{"formula": "VWRhAu", "sg": "Pmmm", "xc": "HSE12", "lowest optical phonon at the zone centre (negative if imaginary) [cm⁻¹]": 72.76}